Simulation summary

| crystal | symmetry | theory | result |
|---|---|---|---|
| half-Heusler TiRhSb | - | r²SCAN | clamped-ion dielectric permittivity ε(∞) 17.30; wavenumber of the lowest optical phonon at the Γ point 207 1/cm; highest optical phonon frequency for q → 0 including the nonanalytic term 279 1/cm |
| cubic double perovskite Ba2ZnWO6 | - | HSE | clamped-ion dielectric permittivity ε(∞) 4.31; wavenumber of the lowest optical phonon at the Γ point 116 1/cm; highest optical phonon frequency for q → 0 including the nonanalytic term 837 1/cm |
| Pb4B5P5O24 | R3, rhombohedral | r²SCAN | clamped-ion dielectric permittivity ε(∞) 3.10; wavenumber of the lowest optical phonon at the Γ point 29 1/cm; highest optical phonon frequency for q → 0 including the nonanalytic term 1309 1/cm |
| Zn2MoO4F2 | C2 | r²SCAN | clamped-ion dielectric permittivity ε(∞) 4.48 |